First-principles data

Σ9 (7 7 10)/(-1 -1 14)[1-10] asymmetric tilt grain boundary in bcc W by PBEsol + spin-orbit coupling + Landauer transport (remark: the same calculation in r2SCAN missed its lab check) -> RA 1.81 fΩ m², mean reflection coefficient for electrons arriving from the (7 7 10) grain 58.4 %, mean reflection coefficient for electrons arriving from the (-1 -1 14) grain 59.8 %, Landauer conductance per unit area 0.3274 ×10¹⁵ S/m²
gaseous AlCl2Br, name: bromodichloroaluminium by CCSD(T)//ωB97X-D3(BJ) (remark: not checked against measurements) -> electron affinity at the fixed neutral geometry 0.18 eV, electron affinity E(optimized neutral) − E(optimized anion) 1.40 eV, vertical electron detachment energy of the anion 2.63 eV
isolated Cu adatom on Ta(110) with 25% Mo in the top layer by r²SCAN+rVV10 (remark: this method missed its lab check on metal adatoms; the program warned about an electronic state; the added element's arrangement is assumed) -> adsorption energy relative to the free atom (negative = bound) -4.007 eV
clean (110)-oriented RuAl surface, reacted SiCl4 (split into Cl2Si (on Ru) and 2 × Cl (on Al and Ru)), at a coverage of 1.00/nm² by r²SCAN on r²SCAN+rVV10 geometries (remark: other products may be lower) -> work function with the adsorbate present 4.89 eV
InAs:Y (F-43m, [Y] = 1.1×10²¹ cm⁻³, 6.25% of the In sublattice), periodic dopant array, charge state q = 0, cell fixed to the undoped r2SCAN+rVV10 lattice, no SOC by HSE06 on r²SCAN geometries (remark: not checked against measurements) -> number of free carriers per dopant atom in the host bands 0.00, calculated band gap of the pristine host 0.377 eV, energy separation of filled and empty bands in the doped crystal at the calculated k-points 0.715 eV
amorphous oxide of In and Zn in the atomic ratio 2:1, O atom (bonded to 3 In; 3.74 Å from the defect) at an O vacancy (charge +2; the missing O was bonded to 3 In and 1 Zn; nearest metals Zn at 1.9 Å, In at 2.1 Å, In at 2.4 Å, In at 2.9 Å and In at 3.3 Å) by r²SCAN (remark: such values missed their lab check; a learned potential made the glass; includes a lasting rearrangement of the glass) -> ¹⁷O quadrupolar coupling constant C_Q 3.79 MHz, quadrupolar asymmetry 0.25
θ-TaN (P-6m2), B migration by the interstitial mechanism, path: the lowest for long-range travel within one plane by GGA-PBEsol (remark: a rival form or path lies close; not checked against measurements) -> migration volume (positive if pressure raises the barrier) -2.5 Å³, ∂E_m/∂ε_biax in the (001) plane, tensile strain positive 119 meV/%, (∂E_m/∂ε)_min over orientations, uniaxial stress along [100], tension positive -55 meV/%, largest (most positive) strain coefficient of the migration energy among orientations, under uniaxial tension along [100] 225 meV/%
the aqueous cleavage of the Ge-O bond of Ge(OH)3-OH by F⁻, 3 further explicit waters, etchant at 1 mol/L, an alternative to the lowest path found, associative path by PBE0-D3(BJ)/SMD//B3LYP-D4 (remark: this method missed its lab check) -> Δ‡G at 25 °C (greatest increase from the reactants or any preceding local minimum) 66.4 kJ mol⁻¹